Computed values

Formula & Case & Functional & Remark & Core-level Mn 2p3/2 binding-energy shift (relative to Mn bonded to 8 C in gaseous Mn(MeCp)(CO)3) [eV] \\
\hline
gaseous dimanganese decacarbonyl (Mn2(CO)10) & Mn atom (bonded to 5 C and Mn; one of 2 alike), in the isolated-molecule limit & RPBE ΔSCF on r2SCAN+rVV10 geometries & its lab check passed, but lacked some of these elements; less sure for a transition metal in a compound & 0.76 \\